Computed values

Within transition-state theory with Eckart tunneling on PBE0-D3(BJ)//ωB97X-D3(BJ), the gas-phase ligand exchange via proton transfer TaF5 + HN(CH3)2 → Ta(N(CH3)2)F4 + HF (remark: the same calculation in ωB97M-V missed its lab check on rates; the pair may be trapped as a complex) is found to have a log₁₀ of the second-order rate constant (cm³ molecule⁻¹ s⁻¹) in the infinite-pressure limit at 100 °C of -19.9, a log₁₀ of the second-order rate constant (cm³ molecule⁻¹ s⁻¹) in the infinite-pressure limit at 200 °C of -18.5, a log₁₀ of the second-order rate constant (cm³ molecule⁻¹ s⁻¹) in the infinite-pressure limit at 300 °C of -17.6 and a log₁₀ of the second-order rate constant (cm³ molecule⁻¹ s⁻¹) in the infinite-pressure limit at 400 °C of -16.9.
Within transition-state theory with Eckart tunneling on r²SCAN-D4//ωB97X-D3(BJ), the gas-phase oxidative addition Pt(PF3)3 + Si2H6 → Pt(SiH3)2(PF3)3 (remark: the same calculation in ωB97M-V missed its lab check on rates; may be far slower at low pressure) is found to have a log₁₀ of the second-order rate constant (cm³ molecule⁻¹ s⁻¹) in the infinite-pressure limit at 100 °C of -16.6, a log₁₀ of the second-order rate constant (cm³ molecule⁻¹ s⁻¹) in the infinite-pressure limit at 200 °C of -16.2, a log₁₀ of the second-order rate constant (cm³ molecule⁻¹ s⁻¹) in the infinite-pressure limit at 300 °C of -15.9 and a log₁₀ of the second-order rate constant (cm³ molecule⁻¹ s⁻¹) in the infinite-pressure limit at 400 °C of -15.7.
Within transition-state theory with Eckart tunneling on PW6B95-D3(BJ)//ωB97X-D3(BJ), the gas-phase oxygen transfer RhCl(PF3) + N2O → RhOCl(PF3) + N2 (remark: the same calculation in ωB97M-V missed its lab check on rates) is found to have a log₁₀ of the second-order rate constant (cm³ molecule⁻¹ s⁻¹) in the infinite-pressure limit at 100 °C of -23.4, a log₁₀ of the second-order rate constant (cm³ molecule⁻¹ s⁻¹) in the infinite-pressure limit at 200 °C of -21.3, a log₁₀ of the second-order rate constant (cm³ molecule⁻¹ s⁻¹) in the infinite-pressure limit at 300 °C of -19.9 and a log₁₀ of the second-order rate constant (cm³ molecule⁻¹ s⁻¹) in the infinite-pressure limit at 400 °C of -18.9.
the reaction of Zn(C2H5)2 with HCOOH to form Zn(C2H5)(HCOO) and C2H6 in the gas phase was studied in transition-state theory with Eckart tunneling on r²SCAN-D4//ωB97X-D3(BJ) (remark: the same calculation in ωB97M-V missed its lab check on rates), where its log₁₀ of the second-order rate constant (cm³ molecule⁻¹ s⁻¹) in the infinite-pressure limit at 100 °C equals -12.5, its log₁₀ of the second-order rate constant (cm³ molecule⁻¹ s⁻¹) in the infinite-pressure limit at 200 °C equals -13.0, its log₁₀ of the second-order rate constant (cm³ molecule⁻¹ s⁻¹) in the infinite-pressure limit at 300 °C equals -13.3 and its log₁₀ of the second-order rate constant (cm³ molecule⁻¹ s⁻¹) in the infinite-pressure limit at 400 °C equals -13.5.
Within transition-state theory with Eckart tunneling on r²SCAN-D4//ωB97X-D3(BJ), the gas-phase oxidative addition Mo(CH2CHCH2)Cp(CO) + SiH2Cl2 → MoH(CH2CHCH2)(SiHCl2)Cp(CO) (remark: the same calculation in ωB97M-V missed its lab check on rates; may be far slower at low pressure) is found to have a log₁₀ of the second-order rate constant (cm³ molecule⁻¹ s⁻¹) in the infinite-pressure limit at 100 °C of -16.3, a log₁₀ of the second-order rate constant (cm³ molecule⁻¹ s⁻¹) in the infinite-pressure limit at 200 °C of -16.2, a log₁₀ of the second-order rate constant (cm³ molecule⁻¹ s⁻¹) in the infinite-pressure limit at 300 °C of -16.1 and a log₁₀ of the second-order rate constant (cm³ molecule⁻¹ s⁻¹) in the infinite-pressure limit at 400 °C of -16.0.
Within transition-state theory with Eckart tunneling on r²SCAN-D4//ωB97X-D3(BJ), the gas-phase oxidative addition RhCl(PF3)2 + CH3OH → RhH(CH3O)Cl(PF3)2 (remark: the same calculation in ωB97M-V missed its lab check on rates; may be far slower at low pressure) is found to have a log₁₀ of the second-order rate constant (cm³ molecule⁻¹ s⁻¹) in the infinite-pressure limit at 100 °C of -20.0, a log₁₀ of the second-order rate constant (cm³ molecule⁻¹ s⁻¹) in the infinite-pressure limit at 200 °C of -18.9, a log₁₀ of the second-order rate constant (cm³ molecule⁻¹ s⁻¹) in the infinite-pressure limit at 300 °C of -18.1 and a log₁₀ of the second-order rate constant (cm³ molecule⁻¹ s⁻¹) in the infinite-pressure limit at 400 °C of -17.5.
the gas-phase ligand exchange SiCl(CH3)3 + Si2H6 → SiHCl(CH3)2 + CH3SiH2SiH3 was studied in transition-state theory with Eckart tunneling on CCSD(T)//ωB97X-D3(BJ) (remark: not checked against measurements), where its log₁₀ of the second-order rate constant (cm³ molecule⁻¹ s⁻¹) in the infinite-pressure limit at 100 °C equals -55.5, its log₁₀ of the second-order rate constant (cm³ molecule⁻¹ s⁻¹) in the infinite-pressure limit at 200 °C equals -46.9, its log₁₀ of the second-order rate constant (cm³ molecule⁻¹ s⁻¹) in the infinite-pressure limit at 300 °C equals -41.3 and its log₁₀ of the second-order rate constant (cm³ molecule⁻¹ s⁻¹) in the infinite-pressure limit at 400 °C equals -37.4.
Within transition-state theory with Eckart tunneling on ωB97M-V//ωB97X-D3(BJ), the gas-phase reaction Hf(CH3O)(MeCp)2(CH3) + C6H5OH → Hf(OC6H5)(CH3O)(MeCp)(CH3) + MeCpH (second reactant: a molecular model of a phenolic hydroxyl; surface modeled: an oxidised carbon mask, or a resist; MeCpH: 1-methylcyclopentadiene) (remark: not checked against measurements; part of the path wasn't followed, so the barrier may be higher) is found to have a log₁₀ of the second-order rate constant (cm³ molecule⁻¹ s⁻¹) in the infinite-pressure limit at 100 °C of -23.3, a log₁₀ of the second-order rate constant (cm³ molecule⁻¹ s⁻¹) in the infinite-pressure limit at 200 °C of -21.9, a log₁₀ of the second-order rate constant (cm³ molecule⁻¹ s⁻¹) in the infinite-pressure limit at 300 °C of -21.0 and a log₁₀ of the second-order rate constant (cm³ molecule⁻¹ s⁻¹) in the infinite-pressure limit at 400 °C of -20.3.
the gas-phase reaction CH3CH2OH + cyclo[OSiH2OSiH2OSiH2] → CH3CH2OSiH2OSiH2OSiH2OH (second reactant: a molecular model of a siloxane ring of three Si; surface modeled: silica) was studied in transition-state theory with Eckart tunneling on ωB97M-V//ωB97X-D3(BJ) (remark: not checked against measurements), where its log₁₀ of the second-order rate constant (cm³ molecule⁻¹ s⁻¹) in the infinite-pressure limit at 100 °C equals -26.1, its log₁₀ of the second-order rate constant (cm³ molecule⁻¹ s⁻¹) in the infinite-pressure limit at 200 °C equals -23.7, its log₁₀ of the second-order rate constant (cm³ molecule⁻¹ s⁻¹) in the infinite-pressure limit at 300 °C equals -22.1 and its log₁₀ of the second-order rate constant (cm³ molecule⁻¹ s⁻¹) in the infinite-pressure limit at 400 °C equals -20.9.
Within transition-state theory with Eckart tunneling on ωB97M-V//ωB97X-D3(BJ), the homogeneous gas-phase reaction of the Nb(N(CH3)2)5 precursor with SiH4 (silylated product Nb(N(CH3)2)4(SiH3), byproduct HN(CH3)2) (remark: not checked against measurements) is found to have a log₁₀ of the second-order rate constant (cm³ molecule⁻¹ s⁻¹) in the infinite-pressure limit at 100 °C of -31.7, a log₁₀ of the second-order rate constant (cm³ molecule⁻¹ s⁻¹) in the infinite-pressure limit at 200 °C of -28.0, a log₁₀ of the second-order rate constant (cm³ molecule⁻¹ s⁻¹) in the infinite-pressure limit at 300 °C of -25.5 and a log₁₀ of the second-order rate constant (cm³ molecule⁻¹ s⁻¹) in the infinite-pressure limit at 400 °C of -23.7.
Within transition-state theory with Eckart tunneling on PBE0-D3(BJ)//ωB97X-D3(BJ), the reaction of SiH3N(CH3)2 with HCl to form SiH3Cl and HN(CH3)2 in the gas phase (remark: the same calculation in ωB97M-V missed its lab check on rates; overstated, as the saddle lies below the reactants) is found to have a log₁₀ of the second-order rate constant (cm³ molecule⁻¹ s⁻¹) in the infinite-pressure limit at 100 °C of -10.2, a log₁₀ of the second-order rate constant (cm³ molecule⁻¹ s⁻¹) in the infinite-pressure limit at 200 °C of -10.9, a log₁₀ of the second-order rate constant (cm³ molecule⁻¹ s⁻¹) in the infinite-pressure limit at 300 °C of -11.4 and a log₁₀ of the second-order rate constant (cm³ molecule⁻¹ s⁻¹) in the infinite-pressure limit at 400 °C of -11.7.
RhCl3 + CH3 → RhCl2 + CH3Cl (abstraction, gas phase) was studied in transition-state theory with Eckart tunneling on ωB97M-V//ωB97X-D3(BJ) (remark: not checked against measurements; in ωB97M-V at 300 °C it's limited by collisions, so only an upper bound; a ground state's spin is unsure; needs a change of spin, so may be far slower; overstated, as the saddle lies below the reactants), where its common logarithm of the second-order rate constant k_∞ in cm³/(molecule·s) at 100 °C via the doublet pathway equals -9.2, its common logarithm of the second-order rate constant k_∞ in cm³/(molecule·s) at 200 °C via the doublet pathway equals -9.2, its common logarithm of the second-order rate constant k_∞ in cm³/(molecule·s) at 300 °C via the doublet pathway equals -9.1 and its common logarithm of the second-order rate constant k_∞ in cm³/(molecule·s) at 400 °C via the doublet pathway equals -9.1.
Within transition-state theory with Eckart tunneling on r²SCAN-D4//ωB97X-D3(BJ), the gas-phase oxidative addition of NH3 to Ir(Me-amd)(CO)2 to give IrH(Me-amd)(NH2)(CO)2 (Me-amd: N,N'-dimethylacetamidinate) (remark: the same calculation in ωB97M-V missed its lab check on rates; may be far slower at low pressure) is found to have a log₁₀ of the second-order rate constant (cm³ molecule⁻¹ s⁻¹) in the infinite-pressure limit at 100 °C of -31.7, a log₁₀ of the second-order rate constant (cm³ molecule⁻¹ s⁻¹) in the infinite-pressure limit at 200 °C of -28.0, a log₁₀ of the second-order rate constant (cm³ molecule⁻¹ s⁻¹) in the infinite-pressure limit at 300 °C of -25.5 and a log₁₀ of the second-order rate constant (cm³ molecule⁻¹ s⁻¹) in the infinite-pressure limit at 400 °C of -23.6.
Within transition-state theory with Eckart tunneling on r²SCAN-D4//ωB97X-D3(BJ), the gas-phase ligand exchange MoO2F2 + Si2H6 → MoH(O)2F + SiH3SiH2F (remark: not checked against measurements) is found to have a log₁₀ of the second-order rate constant (cm³ molecule⁻¹ s⁻¹) in the infinite-pressure limit at 100 °C of -24.1, a log₁₀ of the second-order rate constant (cm³ molecule⁻¹ s⁻¹) in the infinite-pressure limit at 200 °C of -22.0, a log₁₀ of the second-order rate constant (cm³ molecule⁻¹ s⁻¹) in the infinite-pressure limit at 300 °C of -20.6 and a log₁₀ of the second-order rate constant (cm³ molecule⁻¹ s⁻¹) in the infinite-pressure limit at 400 °C of -19.6.
the gas-phase protolysis InF3 + HCOOH → In(HCOO)F2 + HF was studied in transition-state theory with Eckart tunneling on ωB97M-V//ωB97X-D3(BJ) (remark: this method missed its lab check on rates; in ωB97M-V at 300 °C it's limited by collisions, so only an upper bound; overstated, as the saddle lies below the reactants), where its log₁₀ of the second-order rate constant (cm³ molecule⁻¹ s⁻¹) in the infinite-pressure limit at 100 °C equals -9.4, its log₁₀ of the second-order rate constant (cm³ molecule⁻¹ s⁻¹) in the infinite-pressure limit at 200 °C equals -9.4, its log₁₀ of the second-order rate constant (cm³ molecule⁻¹ s⁻¹) in the infinite-pressure limit at 300 °C equals -9.3 and its log₁₀ of the second-order rate constant (cm³ molecule⁻¹ s⁻¹) in the infinite-pressure limit at 400 °C equals -9.3.
the reaction of InCl3 with HI to form InCl2I and HCl in the gas phase was studied in transition-state theory with Eckart tunneling on PW6B95-D3(BJ)//ωB97X-D3(BJ) (remark: the same calculation in ωB97M-V missed its lab check on rates; overstated, as the saddle lies below the reactants), where its log₁₀ of the second-order rate constant (cm³ molecule⁻¹ s⁻¹) in the infinite-pressure limit at 100 °C equals -11.1, its log₁₀ of the second-order rate constant (cm³ molecule⁻¹ s⁻¹) in the infinite-pressure limit at 200 °C equals -11.5, its log₁₀ of the second-order rate constant (cm³ molecule⁻¹ s⁻¹) in the infinite-pressure limit at 300 °C equals -11.7 and its log₁₀ of the second-order rate constant (cm³ molecule⁻¹ s⁻¹) in the infinite-pressure limit at 400 °C equals -11.9.
the gas-phase ligand exchange Ru(Me-amd)2(CO)2 + Al(CH3)3 → Ru(Me-amd)(CH3)(CO)2 + Al(Me-amd)(CH3)2 (Me-amd: N,N'-dimethylacetamidinate) was studied in transition-state theory with Eckart tunneling on ωB97M-V//ωB97X-D3(BJ) (remark: not checked against measurements; overstated, as the saddle lies below the reactants), where its log₁₀ of the second-order rate constant (cm³ molecule⁻¹ s⁻¹) in the infinite-pressure limit at 100 °C equals -13.8, its log₁₀ of the second-order rate constant (cm³ molecule⁻¹ s⁻¹) in the infinite-pressure limit at 200 °C equals -14.4, its log₁₀ of the second-order rate constant (cm³ molecule⁻¹ s⁻¹) in the infinite-pressure limit at 300 °C equals -14.8 and its log₁₀ of the second-order rate constant (cm³ molecule⁻¹ s⁻¹) in the infinite-pressure limit at 400 °C equals -15.0.
Within transition-state theory with Eckart tunneling on CCSD(T)//ωB97X-D3(BJ), the ligand-exchange channel of the gas-phase ZrCl4 + SiH3N(CH3)2 reaction leading to Zr(N(CH3)2)Cl3 + SiH3Cl (remark: not checked against measurements; its basis overbinds saddles with such heavy atoms, so the barrier is probably too low) is found to have a log₁₀ of the second-order rate constant (cm³ molecule⁻¹ s⁻¹) in the infinite-pressure limit at 100 °C of -18.8, a log₁₀ of the second-order rate constant (cm³ molecule⁻¹ s⁻¹) in the infinite-pressure limit at 200 °C of -18.0, a log₁₀ of the second-order rate constant (cm³ molecule⁻¹ s⁻¹) in the infinite-pressure limit at 300 °C of -17.5 and a log₁₀ of the second-order rate constant (cm³ molecule⁻¹ s⁻¹) in the infinite-pressure limit at 400 °C of -17.1.
Within transition-state theory with Eckart tunneling on PW6B95-D3(BJ)//ωB97X-D3(BJ), the ligand redistribution SnCl4(g) + BH3(g) → SnHCl3(g) + BH2Cl(g) (remark: not checked against measurements; overstated, as the saddle lies below the reactants) is found to have a log₁₀ of the second-order rate constant (cm³ molecule⁻¹ s⁻¹) in the infinite-pressure limit at 100 °C of -12.4, a log₁₀ of the second-order rate constant (cm³ molecule⁻¹ s⁻¹) in the infinite-pressure limit at 200 °C of -12.4, a log₁₀ of the second-order rate constant (cm³ molecule⁻¹ s⁻¹) in the infinite-pressure limit at 300 °C of -12.4 and a log₁₀ of the second-order rate constant (cm³ molecule⁻¹ s⁻¹) in the infinite-pressure limit at 400 °C of -12.4.
the gas-phase silylation Cu(P(CH3)3)(acac) + SiH4 → Cu(P(CH3)3)(SiH3) + Hacac (Hacac: acetylacetone (enol), acac: acetylacetonate) was studied in transition-state theory with Eckart tunneling on r²SCAN-D4//ωB97X-D3(BJ) (remark: not checked against measurements), where its log₁₀ of the second-order rate constant (cm³ molecule⁻¹ s⁻¹) in the infinite-pressure limit at 100 °C equals -26.4, its log₁₀ of the second-order rate constant (cm³ molecule⁻¹ s⁻¹) in the infinite-pressure limit at 200 °C equals -23.6, its log₁₀ of the second-order rate constant (cm³ molecule⁻¹ s⁻¹) in the infinite-pressure limit at 300 °C equals -21.8 and its log₁₀ of the second-order rate constant (cm³ molecule⁻¹ s⁻¹) in the infinite-pressure limit at 400 °C equals -20.5.
Within transition-state theory with Eckart tunneling on r²SCAN-D4//ωB97X-D3(BJ), the gas-phase reaction Mo(CO)5 + SiH3NHSiH3 → MoH(N(SiH3)2)(CO)5 (second reactant: a molecular model of an imide bridge; surface modeled: silicon nitride) (remark: not checked against measurements) is found to have a log₁₀ of the second-order rate constant (cm³ molecule⁻¹ s⁻¹) in the infinite-pressure limit at 100 °C of -26.9, a log₁₀ of the second-order rate constant (cm³ molecule⁻¹ s⁻¹) in the infinite-pressure limit at 200 °C of -24.5, a log₁₀ of the second-order rate constant (cm³ molecule⁻¹ s⁻¹) in the infinite-pressure limit at 300 °C of -22.9 and a log₁₀ of the second-order rate constant (cm³ molecule⁻¹ s⁻¹) in the infinite-pressure limit at 400 °C of -21.7.
the gas-phase reaction HfCl4 + SiH(NH2)3 → HfHCl3 + SiCl(NH2)3 (second reactant: a molecular model of a hydride on nitride; surface modeled: silicon nitride) was studied in transition-state theory with Eckart tunneling on PW6B95-D3(BJ)//ωB97X-D3(BJ) (remark: not checked against measurements; in ωB97M-V at 300 °C it's limited by the products' separation, so only an upper bound; the pair has a much lower bound form, so the molecule may stay on the site instead; another of the model's groups binds in the highest saddle, which may lie too low; a lower saddle may exist; overstated, as the saddle lies below the reactants; the pair may be trapped as a complex), where its log₁₀ of the second-order rate constant (cm³ molecule⁻¹ s⁻¹) in the infinite-pressure limit at 100 °C equals -20.7, its log₁₀ of the second-order rate constant (cm³ molecule⁻¹ s⁻¹) in the infinite-pressure limit at 200 °C equals -18.1, its log₁₀ of the second-order rate constant (cm³ molecule⁻¹ s⁻¹) in the infinite-pressure limit at 300 °C equals -16.5 and its log₁₀ of the second-order rate constant (cm³ molecule⁻¹ s⁻¹) in the infinite-pressure limit at 400 °C equals -15.6.
the gas-phase reaction Al(CH3)3 + Si(OH)(NH2)3 → Al(OSi(NH2)3)(CH3)2 + CH4 (second reactant: a molecular model of a silanol on nitride; surface modeled: silicon nitride) was studied in transition-state theory with Eckart tunneling on PBE0-D3(BJ)//ωB97X-D3(BJ) (remark: not checked against measurements; overstated, as the saddle lies below the reactants), where its log₁₀ of the second-order rate constant (cm³ molecule⁻¹ s⁻¹) in the infinite-pressure limit at 100 °C equals -10.3, its log₁₀ of the second-order rate constant (cm³ molecule⁻¹ s⁻¹) in the infinite-pressure limit at 200 °C equals -11.3, its log₁₀ of the second-order rate constant (cm³ molecule⁻¹ s⁻¹) in the infinite-pressure limit at 300 °C equals -12.0 and its log₁₀ of the second-order rate constant (cm³ molecule⁻¹ s⁻¹) in the infinite-pressure limit at 400 °C equals -12.5.
the gas-phase reaction MoCl5 + Si(OH)(OSiH3)3 → Mo(OH)Cl4 + SiCl(OSiH3)3 (second reactant: a molecular model of a lone silanol; surface modeled: silica) was studied in transition-state theory with Eckart tunneling on PBE0-D3(BJ)//ωB97X-D3(BJ) (remark: not checked against measurements), where its log₁₀ of the second-order rate constant (cm³ molecule⁻¹ s⁻¹) in the infinite-pressure limit at 100 °C equals -23.7, its log₁₀ of the second-order rate constant (cm³ molecule⁻¹ s⁻¹) in the infinite-pressure limit at 200 °C equals -22.5, its log₁₀ of the second-order rate constant (cm³ molecule⁻¹ s⁻¹) in the infinite-pressure limit at 300 °C equals -21.6 and its log₁₀ of the second-order rate constant (cm³ molecule⁻¹ s⁻¹) in the infinite-pressure limit at 400 °C equals -21.0.
Within transition-state theory with Eckart tunneling on PW6B95-D3(BJ)//ωB97X-D3(BJ), the reaction of TiBr4 with Si2H6 to form Ti(SiH3)Br3 and SiH3Br in the gas phase (remark: not checked against measurements) is found to have a log₁₀ of the second-order rate constant (cm³ molecule⁻¹ s⁻¹) in the infinite-pressure limit at 100 °C of -34.0, a log₁₀ of the second-order rate constant (cm³ molecule⁻¹ s⁻¹) in the infinite-pressure limit at 200 °C of -29.8, a log₁₀ of the second-order rate constant (cm³ molecule⁻¹ s⁻¹) in the infinite-pressure limit at 300 °C of -27.1 and a log₁₀ of the second-order rate constant (cm³ molecule⁻¹ s⁻¹) in the infinite-pressure limit at 400 °C of -25.1.
SiBr4 + SiH3 → SiBr3 + SiH3Br (abstraction, gas phase) was studied in transition-state theory with Eckart tunneling on PW6B95-D3(BJ)//ωB97X-D3(BJ), where its log₁₀ of the second-order rate constant (cm³ molecule⁻¹ s⁻¹) in the infinite-pressure limit at 100 °C equals -15.8, its log₁₀ of the second-order rate constant (cm³ molecule⁻¹ s⁻¹) in the infinite-pressure limit at 200 °C equals -15.2, its log₁₀ of the second-order rate constant (cm³ molecule⁻¹ s⁻¹) in the infinite-pressure limit at 300 °C equals -14.8 and its log₁₀ of the second-order rate constant (cm³ molecule⁻¹ s⁻¹) in the infinite-pressure limit at 400 °C equals -14.5.
the gas-phase oxygen transfer Ru(chd)(CO)2 + N2O → RuO(chd)(CO)2 + N2 (chd: 1,3-cyclohexadiene) was studied in transition-state theory with Eckart tunneling on r²SCAN-D4//ωB97X-D3(BJ) (remark: the same calculation in ωB97M-V missed its lab check on rates; a lower saddle may exist), where its log₁₀ of the second-order rate constant (cm³ molecule⁻¹ s⁻¹) in the infinite-pressure limit at 100 °C equals -27.0, its log₁₀ of the second-order rate constant (cm³ molecule⁻¹ s⁻¹) in the infinite-pressure limit at 200 °C equals -24.1, its log₁₀ of the second-order rate constant (cm³ molecule⁻¹ s⁻¹) in the infinite-pressure limit at 300 °C equals -22.2 and its log₁₀ of the second-order rate constant (cm³ molecule⁻¹ s⁻¹) in the infinite-pressure limit at 400 °C equals -20.9.
the gas-phase protolysis Rh(C2H4)2Cp + N2H4 → Rh(NH2NH)(C2H4)2 + CpH was studied in transition-state theory with Eckart tunneling on ωB97M-V//ωB97X-D3(BJ) (remark: this method missed its lab check on rates), where its log₁₀ of the second-order rate constant (cm³ molecule⁻¹ s⁻¹) in the infinite-pressure limit at 100 °C equals -35.6, its log₁₀ of the second-order rate constant (cm³ molecule⁻¹ s⁻¹) in the infinite-pressure limit at 200 °C equals -31.3, its log₁₀ of the second-order rate constant (cm³ molecule⁻¹ s⁻¹) in the infinite-pressure limit at 300 °C equals -28.4 and its log₁₀ of the second-order rate constant (cm³ molecule⁻¹ s⁻¹) in the infinite-pressure limit at 400 °C equals -26.3.
Within transition-state theory with Eckart tunneling on r²SCAN-D4//ωB97X-D3(BJ), the gas-phase oxidative addition Ir(acac)(CO) + N2H4 → Ir(acac)(NH2)2(CO) (acac: acetylacetonate) (remark: the same calculation in ωB97M-V missed its lab check on rates; spin-contaminated; may be far slower at low pressure) is found to have a log₁₀ of the second-order rate constant (cm³ molecule⁻¹ s⁻¹) in the infinite-pressure limit at 100 °C of -10.2, a log₁₀ of the second-order rate constant (cm³ molecule⁻¹ s⁻¹) in the infinite-pressure limit at 200 °C of -11.0, a log₁₀ of the second-order rate constant (cm³ molecule⁻¹ s⁻¹) in the infinite-pressure limit at 300 °C of -11.5 and a log₁₀ of the second-order rate constant (cm³ molecule⁻¹ s⁻¹) in the infinite-pressure limit at 400 °C of -11.8.
the formation of RhH(CH3)Cl(CO) from RhCl(CO) and CH4 by gas-phase oxidative addition was studied in transition-state theory with Eckart tunneling on PBE0-D3(BJ)//ωB97X-D3(BJ) (remark: the same calculation in ωB97M-V missed its lab check on rates; needs a change of spin, so may be far slower; may be far slower at low pressure), where its log10 of the HPL rate coefficient (cm³ molecule⁻¹ s⁻¹) on the singlet PES at 100 °C equals -12.8, its log10 of the HPL rate coefficient (cm³ molecule⁻¹ s⁻¹) on the singlet PES at 200 °C equals -12.7, its log10 of the HPL rate coefficient (cm³ molecule⁻¹ s⁻¹) on the singlet PES at 300 °C equals -12.5 and its log10 of the HPL rate coefficient (cm³ molecule⁻¹ s⁻¹) on the singlet PES at 400 °C equals -12.4.
the formation of PtHCl3(CO) from PtCl2(CO) and HCl by gas-phase oxidative addition was studied in transition-state theory with Eckart tunneling on PW6B95-D3(BJ)//ωB97X-D3(BJ) (remark: the same calculation in ωB97M-V missed its lab check on rates; may be far slower at low pressure), where its log₁₀ of the second-order rate constant (cm³ molecule⁻¹ s⁻¹) in the infinite-pressure limit at 100 °C equals -15.7, its log₁₀ of the second-order rate constant (cm³ molecule⁻¹ s⁻¹) in the infinite-pressure limit at 200 °C equals -15.1, its log₁₀ of the second-order rate constant (cm³ molecule⁻¹ s⁻¹) in the infinite-pressure limit at 300 °C equals -14.7 and its log₁₀ of the second-order rate constant (cm³ molecule⁻¹ s⁻¹) in the infinite-pressure limit at 400 °C equals -14.4.
the ligand redistribution RhCl3(g) + BH3(g) → RhHCl2(g) + BH2Cl(g) was studied in transition-state theory with Eckart tunneling on ωB97M-V//ωB97X-D3(BJ) (remark: not checked against measurements; in ωB97M-V at 300 °C it's limited by collisions, so only an upper bound; a ground state's spin is unsure; part of the path wasn't followed, so the barrier may be higher; needs a change of spin, so may be far slower; overstated, as the saddle lies below the reactants), where its log10 of the HPL rate coefficient (cm³ molecule⁻¹ s⁻¹) on the singlet PES at 100 °C equals -9.2, its log10 of the HPL rate coefficient (cm³ molecule⁻¹ s⁻¹) on the singlet PES at 200 °C equals -9.2, its log10 of the HPL rate coefficient (cm³ molecule⁻¹ s⁻¹) on the singlet PES at 300 °C equals -9.1 and its log10 of the HPL rate coefficient (cm³ molecule⁻¹ s⁻¹) on the singlet PES at 400 °C equals -9.1.